Relaxed structures from a DFT study of the reaction O-GaEt2* + N2O → O-GaEt(OEt)* + N2 (oxidant's insertion; following O-H* + GaEt3 → O-GaEt2* + C2H6; the grafted Ga is bonded to one O and one OH of the surface) on α-cristobalite SiO2(101) with 4.9 single silanols per nm²

They can include metastable forms, forms that only their symmetry keeps from distorting, and reference structures, such as a clean host or a free molecule. Many lattices were held, and may come from another functional. Learned potentials proposed many of the starting structures, and made any amorphous part.

A slab (4 C, 1 Ga, 25 H, 2 N, 65 O and 32 Si atoms), relaxed in r2SCAN+rVV10 with the first 40 atoms held:
129
Lattice="12.8567 0 0 -2.0524 12.6918 0 0 0 25" pbc="T T F"
H 7.08 2.814 6
H 3.353 5.987 6
H -0.375 9.16 6
H 8.755 12.333 6
H 1.73 0.184 6.474
H 10.859 3.357 6.474
H 7.132 6.53 6.474
H 3.405 9.703 6.474
O 5.86 1.102 7.332
O 2.133 4.275 7.332
O 11.262 7.448 7.332
O 7.535 10.621 7.332
Si 6.589 2.542 7.355
Si 2.862 5.715 7.355
Si -0.866 8.888 7.355
Si 8.264 12.061 7.355
Si 2.254 0.294 7.843
O 9.266 0.518 7.774
Si 11.383 3.467 7.843
O 5.539 3.691 7.774
Si 7.656 6.64 7.843
O 1.812 6.864 7.774
Si 3.929 9.813 7.843
O 10.942 10.037 7.774
O 0 2.816 7.898
O 9.129 5.989 7.898
O 5.402 9.162 7.898
O 1.675 12.335 7.898
Si 5.232 0.017 8.345
O 2.383 1.84 8.29
Si 1.505 3.19 8.345
O 11.512 5.013 8.29
Si 10.634 6.363 8.345
O 7.785 8.186 8.29
Si 6.907 9.536 8.345
O 4.058 11.358 8.29
O 7.806 2.577 8.414
O 4.078 5.75 8.414
O 0.351 8.923 8.414
O 9.48 12.096 8.414
Si 10.777 11.239 8.849
Si 9.108 1.719 8.856
O 10.409 2.677 8.867
Si 5.378 4.893 8.857
O 6.682 5.846 8.868
Si 1.651 8.069 8.858
O 2.957 9.019 8.867
O -0.774 12.19 8.869
O 5.258 0.624 9.841
O 1.521 3.837 9.82
O 10.657 7.001 9.826
O 6.94 10.171 9.825
O 10.532 10.663 10.337
O 8.932 1.155 10.361
O 5.177 4.337 10.365
O 1.453 7.528 10.37
O 0.08 2.146 11.227
O 9.179 5.331 11.22
O 5.451 8.513 11.226
Si 4.587 0.389 11.29
Si 0.841 3.578 11.253
Si 9.965 6.748 11.255
Si 6.247 9.928 11.253
O 1.717 11.686 11.289
O 3.591 1.63 11.586
O -0.194 4.773 11.587
O 8.937 7.949 11.58
O 5.233 11.143 11.561
Si 9.381 1.366 11.906
Si 5.631 4.543 11.909
Si 1.894 7.734 11.917
Si 11.028 10.848 11.865
O -0.363 10.218 12.052
O 10.858 0.777 12.183
O 7.106 3.944 12.164
O 3.372 7.135 12.174
O 9.478 2.932 12.294
O 5.733 6.108 12.304
O -1.701 12.41 12.268
O 5.744 0.4 12.425
Si 12.417 1.121 12.382
O 2.003 3.613 12.378
Si 8.656 4.317 12.38
O 11.114 6.761 12.397
Si 4.922 7.501 12.385
O 1.987 9.282 12.364
O 7.393 9.934 12.397
Si 1.147 10.676 12.437
Si 3.319 2.739 12.731
Si -0.418 5.895 12.738
Si 8.714 9.063 12.739
O 8.325 0.57 12.832
O 0.85 6.893 12.83
O 9.988 10.055 12.823
Si 5.026 12.231 12.751
O 4.582 3.744 12.853
O -0.148 1.819 13.831
O 8.892 5.039 13.827
O 5.165 8.227 13.832
O 1.274 11.393 13.865
H 0.794 1.854 14.074
O 2.915 1.985 14.121
H 5.005 10.497 14.145
H 9.8 4.991 14.163
O -0.752 5.156 14.154
H 8.685 7.405 14.243
H 6.075 8.178 14.165
O 8.382 8.318 14.151
O 4.829 11.448 14.159
H 3.301 1.109 14.264
H -0.422 4.255 14.266
H -0.621 8.922 14.427
H 1.776 8.212 15.041
H 5.339 0.716 15.245
C -0.328 8.568 15.42
N 10.42 11.664 15.403
H -0.565 7.5 15.466
Ga 1.742 10.673 15.517
C 1.154 8.814 15.714
N -1.416 11.747 15.868
H -0.973 9.066 16.152
C 4.985 0.599 16.273
H 4.025 1.114 16.362
O -0.343 11.843 16.379
H 1.404 8.486 16.728
H 3.819 11.361 16.681
C 2.825 11.821 16.663
H 5.691 1.133 16.917
H 2.423 11.715 17.678

A slab (4 C, 1 Ga, 25 H, 2 N, 65 O and 32 Si atoms), relaxed in r2SCAN+rVV10 with the first 40 atoms held:
129
Lattice="12.8567 0 0 -2.0524 12.6918 0 0 0 25" pbc="T T F"
H 7.08 2.814 6
H 3.353 5.987 6
H -0.375 9.16 6
H 8.755 12.333 6
H 1.73 0.184 6.474
H 10.859 3.357 6.474
H 7.132 6.53 6.474
H 3.405 9.703 6.474
O 5.86 1.102 7.332
O 2.133 4.275 7.332
O 11.262 7.448 7.332
O 7.535 10.621 7.332
Si 6.589 2.542 7.355
Si 2.862 5.715 7.355
Si -0.866 8.888 7.355
Si 8.264 12.061 7.355
Si 2.254 0.294 7.843
O 9.266 0.518 7.774
Si 11.383 3.467 7.843
O 5.539 3.691 7.774
Si 7.656 6.64 7.843
O 1.812 6.864 7.774
Si 3.929 9.813 7.843
O 10.942 10.037 7.774
O 0 2.816 7.898
O 9.129 5.989 7.898
O 5.402 9.162 7.898
O 1.675 12.335 7.898
Si 5.232 0.017 8.345
O 2.383 1.84 8.29
Si 1.505 3.19 8.345
O 11.512 5.013 8.29
Si 10.634 6.363 8.345
O 7.785 8.186 8.29
Si 6.907 9.536 8.345
O 4.058 11.358 8.29
O 7.806 2.577 8.414
O 4.078 5.75 8.414
O 0.351 8.923 8.414
O 9.48 12.096 8.414
Si 9.107 1.719 8.856
O 10.408 2.676 8.868
Si 5.379 4.895 8.855
O 6.682 5.85 8.867
Si 1.651 8.065 8.853
O 2.955 9.021 8.866
Si 10.78 11.237 8.854
O -0.775 12.194 8.867
O 5.221 0.669 9.823
O 1.518 3.831 9.824
O 10.648 7.003 9.826
O 6.947 10.184 9.819
O 1.466 7.478 10.348
O 10.57 10.651 10.344
O 8.929 1.148 10.364
O 5.19 4.345 10.362
O 0.04 2.187 11.248
O 9.183 5.341 11.241
O 5.449 8.522 11.2
Si 6.25 9.929 11.241
O 1.684 11.726 11.242
Si 4.527 0.444 11.265
Si 0.836 3.601 11.263
Si 9.966 6.762 11.262
O 3.558 1.679 11.625
O -0.18 4.821 11.577
O 8.939 7.967 11.589
O 5.222 11.138 11.552
Si 9.387 1.361 11.907
Si 5.638 4.565 11.905
Si 1.913 7.729 11.886
Si 11.052 10.864 11.88
O -0.343 10.239 12.12
O 10.855 0.773 12.203
O 7.107 3.954 12.174
O 3.387 7.126 12.175
O 2.039 9.296 12.225
O -1.69 12.435 12.229
O 9.462 2.923 12.298
O 5.766 6.133 12.29
O 5.729 0.445 12.362
Si 12.419 1.133 12.394
O 1.979 3.632 12.401
Si 8.658 4.32 12.394
O 11.116 6.79 12.401
Si 4.934 7.511 12.368
O 7.384 9.953 12.394
Si 1.195 10.674 12.398
Si -0.406 5.934 12.735
Si 8.717 9.092 12.736
Si 4.988 12.274 12.669
O 8.323 0.544 12.834
Si 3.308 2.786 12.797
O 4.575 3.803 12.846
O 0.856 6.942 12.831
O 9.98 10.091 12.825
O 8.907 5.019 13.848
O 5.195 8.269 13.802
O 1.445 11.324 13.825
O -0.152 1.794 13.855
H 0.776 1.783 14.144
H 6.107 8.202 14.128
H 4.962 10.541 14.122
O 4.632 11.457 14.085
O 2.964 2.122 14.219
H 9.823 4.987 14.164
O -0.751 5.202 14.151
O 8.354 8.364 14.151
H -0.331 4.351 14.326
H 8.72 7.482 14.297
H 3.647 1.545 14.681
H 6.873 2.139 14.67
H 2.793 8.407 14.978
Ga 2.719 11.519 15.109
H 5.593 3.179 15.308
O 4.761 0.628 15.375
N -1.251 11.699 15.421
C 6.348 2.438 15.582
H 1.262 8.891 15.699
C 2.329 8.765 15.9
N -0.65 12.19 16.197
C 5.705 1.242 16.252
H 7.069 2.913 16.253
C 2.974 10.067 16.383
H 6.479 0.516 16.545
H 2.437 7.972 16.645
H 4.046 9.932 16.563
H 5.188 1.551 17.17
H 2.541 10.388 17.337

A slab (4 C, 1 Ga, 25 H, 2 N, 65 O and 32 Si atoms), relaxed in r2SCAN+rVV10 with the first 40 atoms held:
129
Lattice="12.8567 0 0 -2.0524 12.6918 0 0 0 25" pbc="T T F"
H 7.08 2.814 6
H 3.353 5.987 6
H -0.375 9.16 6
H 8.755 12.333 6
H 1.73 0.184 6.474
H 10.859 3.357 6.474
H 7.132 6.53 6.474
H 3.405 9.703 6.474
O 5.86 1.102 7.332
O 2.133 4.275 7.332
O 11.262 7.448 7.332
O 7.535 10.621 7.332
Si 6.589 2.542 7.355
Si 2.862 5.715 7.355
Si -0.866 8.888 7.355
Si 8.264 12.061 7.355
Si 2.254 0.295 7.843
O 9.267 0.518 7.774
Si 11.383 3.467 7.843
O 5.539 3.691 7.774
Si 7.656 6.64 7.843
O 1.812 6.864 7.774
Si 3.929 9.813 7.843
O 10.941 10.037 7.774
O 0 2.816 7.898
O 9.129 5.989 7.898
O 5.402 9.162 7.898
O 1.675 12.335 7.898
Si 5.232 0.017 8.345
O 2.383 1.84 8.29
Si 1.505 3.19 8.345
O 11.512 5.013 8.29
Si 10.634 6.363 8.345
O 7.785 8.186 8.29
Si 6.907 9.536 8.345
O 4.058 11.358 8.29
O 7.806 2.577 8.414
O 4.078 5.75 8.414
O 0.351 8.923 8.414
O 9.481 12.096 8.414
Si 9.102 1.718 8.853
O 10.408 2.671 8.868
Si 5.379 4.894 8.856
O 6.682 5.848 8.865
Si 1.651 8.068 8.856
O 2.957 9.019 8.864
Si 10.782 11.239 8.857
O -0.775 12.197 8.864
O 5.249 0.651 9.826
O 1.513 3.821 9.828
O 10.643 6.994 9.829
O 6.954 10.185 9.816
O 8.877 1.143 10.35
O 5.188 4.344 10.365
O 1.456 7.512 10.36
O 10.6 10.682 10.364
O 5.47 8.495 11.178
Si 6.251 9.914 11.231
O 1.692 11.701 11.239
Si 4.547 0.409 11.256
O 0.038 2.175 11.259
Si 0.836 3.588 11.269
O 9.192 5.321 11.253
Si 9.966 6.747 11.268
O 5.208 11.111 11.535
O 3.565 1.649 11.574
O -0.178 4.806 11.587
O 8.94 7.953 11.596
Si 9.352 1.331 11.887
Si 5.633 4.551 11.911
Si 1.904 7.748 11.902
Si 11.056 10.878 11.909
O 10.828 0.728 12.102
O 7.104 3.946 12.175
O 3.383 7.143 12.155
O -0.336 10.283 12.193
O 9.45 2.889 12.295
O 5.744 6.116 12.309
O 2.024 9.308 12.288
O -1.711 12.443 12.324
O 5.725 0.409 12.38
Si 12.362 1.132 12.387
O 1.996 3.616 12.394
Si 8.659 4.295 12.401
O 11.121 6.781 12.401
Si 4.933 7.508 12.357
O 7.384 9.945 12.384
Si 1.213 10.707 12.454
Si 3.315 2.745 12.745
Si -0.404 5.924 12.742
Si 8.712 9.084 12.737
Si 4.982 12.222 12.684
O 8.315 0.501 12.83
O 4.574 3.762 12.842
O 0.855 6.933 12.828
O 9.976 10.085 12.825
O 12.528 1.837 13.847
O 5.191 8.291 13.778
O 1.499 11.444 13.842
O 8.911 4.983 13.857
O 3.006 1.996 14.147
H 6.094 8.212 14.126
H 4.916 10.429 14.053
O 4.649 11.367 14.074
H 3.246 1.061 14.219
H 9.825 4.955 14.177
O -0.744 5.187 14.156
O 8.341 8.372 14.156
H -0.365 4.311 14.3
H 8.742 7.515 14.346
H 0.459 1.59 14.351
H 5.801 1.793 14.557
H 2.732 8.127 14.667
H 1.155 8.705 15.195
Ga 2.774 11.414 15.24
H 7.072 1.006 15.492
C 2.17 8.478 15.533
N -1.163 10.417 15.494
C 6.074 1.45 15.558
N -0.935 11.518 15.574
O -0.688 12.673 15.67
C 5.055 0.465 16.133
H 4.078 0.949 16.236
H 6.162 2.344 16.185
H 2.1 7.636 16.23
C 2.85 9.684 16.172
H 3.902 9.462 16.393
H 2.397 9.902 17.149
H 5.35 0.192 17.154

A slab (4 C, 1 Ga, 25 H, 2 N, 65 O and 32 Si atoms), relaxed in r2SCAN+rVV10 with the first 40 atoms held:
129
Lattice="12.8567 0 0 -2.0524 12.6918 0 0 0 25" pbc="T T F"
H 7.08 2.814 6
H 3.353 5.987 6
H -0.375 9.16 6
H 8.755 12.333 6
H 1.73 0.184 6.474
H 10.859 3.357 6.474
H 7.132 6.53 6.474
H 3.405 9.703 6.474
O 5.86 1.102 7.332
O 2.133 4.275 7.332
O 11.262 7.448 7.332
O 7.535 10.621 7.332
Si 6.589 2.542 7.355
Si 2.862 5.715 7.355
Si -0.866 8.888 7.355
Si 8.264 12.061 7.355
Si 2.254 0.295 7.843
O 9.267 0.518 7.774
Si 11.383 3.467 7.843
O 5.539 3.691 7.774
Si 7.656 6.64 7.843
O 1.812 6.864 7.774
Si 3.929 9.813 7.843
O 10.941 10.037 7.774
O 0 2.816 7.898
O 9.129 5.989 7.898
O 5.402 9.162 7.898
O 1.675 12.335 7.898
Si 5.232 0.017 8.345
O 2.383 1.84 8.29
Si 1.505 3.19 8.345
O 11.512 5.013 8.29
Si 10.634 6.363 8.345
O 7.785 8.186 8.29
Si 6.907 9.536 8.345
O 4.058 11.358 8.29
O 7.806 2.577 8.414
O 4.078 5.75 8.414
O 0.351 8.923 8.414
O 9.481 12.096 8.414
Si 9.105 1.719 8.854
O 10.407 2.674 8.867
Si 5.378 4.893 8.857
O 6.682 5.847 8.866
Si 1.651 8.068 8.856
O 2.957 9.019 8.864
Si 10.782 11.237 8.858
O -0.776 12.197 8.863
O 5.247 0.646 9.828
O 1.518 3.84 9.819
O 10.642 6.997 9.828
O 6.943 10.185 9.817
O 8.899 1.151 10.356
O 5.181 4.342 10.366
O 1.452 7.517 10.362
O 10.605 10.66 10.357
O 0.007 2.206 11.214
Si 0.814 3.612 11.247
O 9.151 5.356 11.249
O 5.442 8.519 11.191
Si 6.235 9.933 11.235
Si 4.537 0.42 11.256
Si 9.949 6.77 11.262
O 1.671 11.719 11.26
O 3.558 1.67 11.549
O 5.205 11.143 11.535
O -0.191 4.836 11.563
O 8.937 7.991 11.578
Si 9.349 1.365 11.899
Si 5.612 4.559 11.914
Si 1.887 7.761 11.906
Si 11.046 10.898 11.904
O 10.822 0.776 12.165
O 7.082 3.961 12.195
O 3.363 7.155 12.172
O -0.354 10.299 12.224
O -1.713 12.478 12.232
O 9.436 2.929 12.285
O 5.719 6.127 12.3
O 2.005 9.32 12.291
O 5.708 0.431 12.384
Si 12.373 1.163 12.366
O 1.964 3.622 12.386
Si 8.636 4.327 12.401
O 11.097 6.791 12.403
Si 4.914 7.522 12.366
O 7.366 9.96 12.389
Si 1.197 10.72 12.474
Si 3.288 2.754 12.723
Si -0.424 5.936 12.733
Si 8.704 9.109 12.731
Si 4.975 12.252 12.687
O 8.297 0.545 12.83
O 4.545 3.769 12.844
O 0.83 6.95 12.83
O 9.957 10.122 12.824
O -0.232 1.874 13.814
O 5.183 8.287 13.791
O 8.894 5.02 13.855
O 1.492 11.441 13.869
O 2.929 1.967 14.104
O -0.757 5.178 14.137
H 6.091 8.216 14.128
O 8.352 8.372 14.144
H 4.932 10.477 14.076
O 4.654 11.41 14.082
H 3.289 1.072 14.198
H 0.672 1.795 14.153
H 9.808 4.983 14.174
H -0.409 4.285 14.253
H 8.714 7.488 14.287
H 5.77 1.783 14.583
H 2.618 8.126 14.641
Ga 2.758 11.397 15.276
N -1.512 11.748 15.3
H 1.148 8.73 15.397
H 7.022 1.015 15.556
C 6.02 1.451 15.594
C 2.195 8.472 15.584
N -0.646 11.467 15.965
C 2.991 9.648 16.14
C 4.995 0.462 16.153
H 4.011 0.938 16.226
H 6.084 2.352 16.213
H 4.059 9.402 16.173
H 2.201 7.617 16.269
O 0.263 11.176 16.666
H 5.261 0.207 17.187
H 2.705 9.84 17.182

A slab (4 C, 1 Ga, 25 H, 2 N, 65 O and 32 Si atoms), relaxed in r2SCAN+rVV10 with the first 40 atoms held:
129
Lattice="12.8567 0 0 -2.0524 12.6918 0 0 0 25" pbc="T T F"
H 7.08 2.814 6
H 3.353 5.987 6
H -0.375 9.16 6
H 8.755 12.333 6
H 1.73 0.184 6.474
H 10.859 3.357 6.474
H 7.132 6.53 6.474
H 3.405 9.703 6.474
O 5.86 1.102 7.332
O 2.133 4.275 7.332
O 11.262 7.448 7.332
O 7.535 10.621 7.332
Si 6.589 2.542 7.355
Si 2.862 5.715 7.355
Si -0.866 8.888 7.355
Si 8.264 12.061 7.355
Si 2.254 0.295 7.843
O 9.267 0.518 7.774
Si 11.383 3.467 7.843
O 5.539 3.691 7.774
Si 7.656 6.64 7.843
O 1.812 6.864 7.774
Si 3.929 9.813 7.843
O 10.941 10.037 7.774
O 0 2.816 7.898
O 9.129 5.989 7.898
O 5.402 9.162 7.898
O 1.675 12.335 7.898
Si 5.232 0.017 8.345
O 2.383 1.84 8.29
Si 1.505 3.19 8.345
O 11.512 5.013 8.29
Si 10.634 6.363 8.345
O 7.785 8.186 8.29
Si 6.907 9.536 8.345
O 4.058 11.358 8.29
O 7.806 2.577 8.414
O 4.078 5.75 8.414
O 0.351 8.923 8.414
O 9.481 12.096 8.414
Si 9.1 1.718 8.852
O 10.409 2.668 8.869
Si 5.379 4.895 8.85
O 6.683 5.848 8.865
Si 1.653 8.068 8.851
O 2.957 9.02 8.864
Si 10.782 11.239 8.86
O -0.776 12.198 8.863
O 5.223 0.652 9.831
O 1.517 3.805 9.836
O 10.66 6.977 9.839
O 6.974 10.191 9.81
O 8.845 1.154 10.347
O 1.47 7.493 10.349
O 5.184 4.344 10.355
O 10.61 10.678 10.367
O 5.499 8.482 11.148
O 9.245 5.256 11.244
Si 6.278 9.9 11.223
Si 4.557 0.413 11.284
O 0.065 2.152 11.301
Si 0.868 3.561 11.288
Si 9.999 6.692 11.278
O 1.693 11.711 11.269
O 5.229 11.085 11.533
O -0.159 4.773 11.61
O 8.956 7.878 11.622
O 3.589 1.651 11.652
Si 9.362 1.288 11.874
Si 5.67 4.555 11.885
Si 1.954 7.745 11.875
Si 11.072 10.846 11.917
O 10.837 0.66 11.996
O 7.13 3.907 12.108
O 3.426 7.122 12.125
O 2.069 9.302 12.247
O -0.314 10.253 12.182
O 9.48 2.837 12.335
O 5.816 6.12 12.278
Si 4.976 7.495 12.331
O 5.763 0.393 12.375
Si 12.348 1.086 12.387
O 2.021 3.595 12.414
Si 8.677 4.241 12.382
O 11.149 6.707 12.421
O 7.414 9.906 12.371
O -1.717 12.404 12.359
Si 1.233 10.685 12.464
Si -0.334 5.914 12.743
Si 8.731 9.034 12.739
Si 5.003 12.19 12.688
O 8.348 0.454 12.833
Si 3.372 2.78 12.803
O 4.61 3.818 12.843
O 0.908 6.939 12.819
O 10.003 10.019 12.815
O 8.869 4.954 13.84
O 5.217 8.277 13.754
O 12.474 1.69 13.888
O 1.514 11.356 13.877
H 12.397 2.64 14.027
H 4.915 10.382 14.031
H 6.12 8.21 14.107
O 4.667 11.325 14.068
O -0.529 5.154 14.181
O 8.346 8.333 14.162
O 3.254 2.164 14.284
H 9.722 4.823 14.269
H 8.698 7.45 14.322
H 2.712 1.383 14.445
H 5.926 1.724 14.585
H 2.703 8.134 14.649
H 0.057 5.418 14.896
H 1.147 8.725 15.222
Ga 2.799 11.4 15.254
N -1.351 10.819 15.415
H 7.192 0.896 15.503
C 2.165 8.473 15.535
C 6.21 1.372 15.579
N -0.874 11.825 15.589
O 1.679 0.185 15.795
C 5.161 0.425 16.163
H 6.333 2.262 16.206
H 2.102 7.617 16.218
C 2.874 9.66 16.18
H 4.207 0.947 16.266
H 3.926 9.416 16.379
H 5.457 0.133 17.18
H 2.442 9.868 17.169

A slab (4 C, 1 Ga, 25 H, 2 N, 65 O and 32 Si atoms), relaxed in r2SCAN+rVV10 with the first 40 atoms held:
129
Lattice="12.8567 0 0 -2.0524 12.6918 0 0 0 25" pbc="T T F"
H 7.08 2.814 6
H 3.353 5.987 6
H -0.375 9.16 6
H 8.755 12.333 6
H 1.73 0.184 6.474
H 10.859 3.357 6.474
H 7.132 6.53 6.474
H 3.405 9.703 6.474
O 5.86 1.102 7.332
O 2.133 4.275 7.332
O 11.262 7.448 7.332
O 7.535 10.621 7.332
Si 6.589 2.542 7.355
Si 2.862 5.715 7.355
Si -0.866 8.888 7.355
Si 8.264 12.061 7.355
Si 2.254 0.294 7.843
O 9.266 0.518 7.774
Si 11.383 3.467 7.843
O 5.539 3.691 7.774
Si 7.656 6.64 7.843
O 1.812 6.864 7.774
Si 3.929 9.813 7.843
O 10.942 10.037 7.774
O 0 2.816 7.898
O 9.129 5.989 7.898
O 5.402 9.162 7.898
O 1.675 12.335 7.898
Si 5.232 0.017 8.345
O 2.383 1.84 8.29
Si 1.505 3.19 8.345
O 11.512 5.013 8.29
Si 10.634 6.363 8.345
O 7.785 8.186 8.29
Si 6.907 9.536 8.345
O 4.058 11.358 8.29
O 7.806 2.577 8.414
O 4.078 5.75 8.414
O 0.351 8.923 8.414
O 9.48 12.096 8.414
Si 9.105 1.719 8.855
O 10.408 2.675 8.867
Si 5.377 4.889 8.856
O 6.679 5.847 8.867
Si 1.653 8.069 8.861
O 2.959 9.019 8.864
Si 10.781 11.239 8.852
O -0.775 12.196 8.865
O 5.27 0.676 9.811
O 1.511 3.836 9.823
O 10.65 6.997 9.827
O 6.921 10.172 9.83
O 5.179 4.298 10.348
O 10.58 10.663 10.346
O 8.914 1.147 10.359
O 1.468 7.543 10.38
Si 4.541 0.421 11.221
O 0.007 2.213 11.246
O 9.152 5.356 11.241
O 1.72 11.693 11.169
Si 0.822 3.615 11.26
Si 9.954 6.766 11.258
O 5.461 8.517 11.26
Si 6.242 9.934 11.269
O 3.524 1.64 11.512
O -0.168 4.85 11.583
O 8.939 7.987 11.568
O 5.223 11.15 11.592
Si 9.369 1.37 11.898
Si 5.616 4.507 11.895
Si 1.905 7.782 11.928
Si 11.06 10.894 11.879
O -0.33 10.294 12.135
O 10.833 0.766 12.185
O 7.096 3.924 12.17
O 3.37 7.159 12.204
O -1.699 12.467 12.232
O 9.47 2.936 12.273
O 5.713 6.076 12.255
O 2.02 9.339 12.335
O 5.704 0.46 12.357
Si 12.386 1.152 12.387
O 1.982 3.618 12.389
Si 8.641 4.317 12.387
O 11.097 6.794 12.403
Si 4.933 7.48 12.402
O 7.401 9.974 12.405
Si 1.207 10.747 12.408
Si 3.287 2.711 12.707
Si -0.414 5.958 12.744
Si 8.735 9.105 12.721
Si 4.967 12.298 12.699
O 8.307 0.571 12.838
O 4.565 3.701 12.83
O 0.833 6.979 12.845
O 9.998 10.105 12.819
O -0.208 1.821 13.849
O 8.887 5.01 13.844
O 1.456 11.577 13.753
O 5.22 8.133 13.863
H 3.172 0.948 14.072
O 2.926 1.892 14.067
O 8.408 8.382 14.148
O 4.593 11.568 14.135
H 0.713 1.782 14.153
H 9.799 4.969 14.169
O -0.756 5.216 14.155
H 6.139 8.142 14.168
H -0.348 4.358 14.323
H 8.78 7.504 14.298
H 5.194 10.882 14.47
H 5.616 1.718 14.783
H 3.231 8.912 14.957
H 0.685 9.004 14.99
Ga 2.641 11.367 15.213
N 8.621 11.503 15.372
N 7.659 10.938 15.518
C 2.692 9.476 15.722
O 6.645 10.338 15.675
C 5.788 1.393 15.813
H 6.815 1.018 15.865
C 1.278 8.914 15.906
H 1.297 7.852 16.17
C 4.778 0.336 16.264
H 3.771 0.767 16.294
H 5.735 2.289 16.441
H 3.269 9.366 16.647
H 0.727 9.435 16.696
H 4.998 0.03 17.295

A slab (4 C, 1 Ga, 25 H, 64 O and 32 Si atoms), relaxed in r2SCAN+rVV10 with the first 40 atoms held:
126
Lattice="12.8567 0 0 -2.0524 12.6918 0 0 0 25" pbc="T T F"
H 7.08 2.814 6
H 3.353 5.987 6
H -0.375 9.16 6
H 8.755 12.333 6
H 1.73 0.184 6.474
H 10.859 3.357 6.474
H 7.132 6.53 6.474
H 3.405 9.703 6.474
O 5.86 1.102 7.332
O 2.133 4.275 7.332
O 11.262 7.448 7.332
O 7.535 10.621 7.332
Si 6.589 2.542 7.355
Si 2.862 5.715 7.355
Si -0.866 8.888 7.355
Si 8.264 12.061 7.355
Si 2.254 0.294 7.843
O 9.266 0.518 7.774
Si 11.383 3.467 7.843
O 5.539 3.691 7.774
Si 7.656 6.64 7.843
O 1.812 6.864 7.774
Si 3.929 9.813 7.843
O 10.942 10.037 7.774
O 0 2.816 7.898
O 9.129 5.989 7.898
O 5.402 9.162 7.898
O 1.675 12.335 7.898
Si 5.232 0.017 8.345
O 2.383 1.84 8.29
Si 1.505 3.19 8.345
O 11.512 5.013 8.29
Si 10.634 6.363 8.345
O 7.785 8.186 8.29
Si 6.907 9.536 8.345
O 4.058 11.358 8.29
O 7.806 2.577 8.414
O 4.078 5.75 8.414
O 0.351 8.923 8.414
O 9.48 12.096 8.414
Si 9.104 1.718 8.856
O 10.408 2.674 8.868
Si 5.377 4.892 8.858
O 6.682 5.846 8.867
Si 1.652 8.07 8.86
O 2.959 9.018 8.864
Si 10.78 11.238 8.854
O -0.776 12.196 8.865
O 5.269 0.664 9.817
O 1.515 3.83 9.825
O 10.641 6.992 9.831
O 6.945 10.184 9.817
O 8.903 1.146 10.359
O 5.175 4.335 10.365
O 1.461 7.546 10.379
O 10.574 10.666 10.351
Si 4.544 0.406 11.231
O 0.003 2.203 11.237
O 5.473 8.492 11.191
Si 6.245 9.917 11.235
O 1.695 11.693 11.174
Si 0.822 3.603 11.259
O 9.165 5.341 11.257
Si 9.956 6.758 11.268
O 3.546 1.64 11.527
O 5.201 11.114 11.541
O -0.167 4.838 11.582
O 8.941 7.975 11.588
Si 9.345 1.348 11.906
Si 5.605 4.533 11.917
Si 1.893 7.787 11.928
Si 11.039 10.891 11.889
O 10.82 0.764 12.181
O 7.083 3.949 12.187
O 3.369 7.186 12.198
O -0.351 10.293 12.152
O -1.717 12.464 12.248
O 9.43 2.911 12.299
O 5.699 6.097 12.317
O 2 9.342 12.342
O 5.705 0.413 12.369
Si 12.371 1.152 12.383
O 1.976 3.598 12.394
Si 8.635 4.312 12.405
O 11.107 6.788 12.405
Si 4.93 7.512 12.375
O 7.382 9.96 12.385
Si 1.185 10.75 12.418
Si 3.29 2.707 12.72
Si -0.409 5.944 12.745
Si 8.712 9.101 12.735
Si 4.965 12.23 12.685
O 8.291 0.518 12.829
O 4.552 3.718 12.843
O 0.839 6.966 12.847
O 9.973 10.105 12.829
O -0.227 1.837 13.84
O 5.23 8.28 13.792
O 1.449 11.575 13.763
O 8.887 5.004 13.86
H 3.176 0.941 14.079
O 2.94 1.887 14.081
H 6.143 8.213 14.114
O 8.343 8.375 14.148
H 4.916 10.456 14.07
O 4.623 11.385 14.077
H 0.691 1.791 14.152
H 9.801 4.972 14.18
O -0.745 5.195 14.153
H -0.377 4.313 14.288
H 8.729 7.508 14.32
H 5.668 1.694 14.676
H 3.101 8.845 14.93
H 0.575 9.099 15.059
Ga 2.674 11.338 15.194
H 6.946 0.919 15.612
C 5.937 1.337 15.673
C 2.632 9.448 15.713
C 1.194 8.976 15.953
C 4.934 0.314 16.21
H 1.158 7.916 16.224
H 3.945 0.774 16.31
H 5.991 2.219 16.319
H 3.239 9.305 16.615
H 0.709 9.534 16.76
H 5.224 0.01 17.223
